triclinic ordered In0.5Ga0.5Se (P-1, No. 2) / r2SCAN meta-GGA / elastic Debye temperature θD: 158.8 K
orthorhombic MgO4Ti2 (Cmcm, No. 63) / GGA-PBEsol / polycrystalline shear modulus in the Voigt-Reuss-Hill approximation: 101.2 GPa / polycrystalline Young's modulus (Hill): 260.6 GPa / Poisson's ratio (Hill): 0.288 / speed of sound (longitudinal, polycrystalline): 8.662 km s⁻¹ / vt (polycrystal): 4.725 km s⁻¹ / elastic Debye temperature θD: 737.3 K
tetragonal GeNi5Si (P4/mmm, No. 123), Sn_Ge center, 1-in-4 replacement / HSE06 hybrid DFT / DOS near EF (about ±0.4 eV): 0.191 states/eV per atom
rhombohedral Pd4Sc2YZn (R-3m, No. 166), In_Zn center, 1-in-4 replacement / HSE06 hybrid DFT / substitutional energy: -0.26 eV
orthorhombic CuLa2Mg4Pt (Amm2, No. 38), neutral V_La center (next to 10 Mg and 3 Pt), calculated in a cell of 32 atoms / HSE06 hybrid DFT / DOS near EF (about ±0.4 eV): 0.461 states/eV per atom
monoclinic SSe3TaW (Cm, No. 8), substitutional vanadium impurity at the Ta site (next to 1 S and 5 Se), 1-in-4 replacement / HSE12 / total spin magnetic moment of the cell: 1.958 μB / maximum site-projected spin moment: 1.870 μB
triclinic AgO6V2 (P-1, No. 2) / PBEsol+SOC / maximum site-projected spin moment: 0.412 μB / largest orbital moment magnitude on any atom: 0.045 μB
trigonal BaCa2P2 (P-3m1, No. 164), (10-11) surface, 14.5-Å-thick slab / r2SCAN meta-GGA / electron affinity: 1.58 eV
TiV2Sn (P42/mmc), neutral Sn-on-Ti antisite, 32-atom cell / OFR2 / DOS near EF (about ±0.4 eV): 1.185 states/eV per atom
1T'-molybdenum ditelluride / HSE06+D3(BJ) / DOS near EF (about ±0.4 eV): 0.181 states/eV per atom
monoclinic ordered W0.4Mo0.6S1.2Se0.8 (Cm, No. 8), neutral V_W center (next to 3 S and 3 Se), vs. pure elements, 30 atoms/cell / HSE06+D3(BJ) (remark: doubtful: it includes the strain energy of another functional's geometry) / formation enthalpy: 6.74 eV
AlAsSiS (P3m1), sheet, 2 layers / r²SCAN+D4+SOC / directionally averaged hole effective mass (harmonic mean): 0.183 mₑ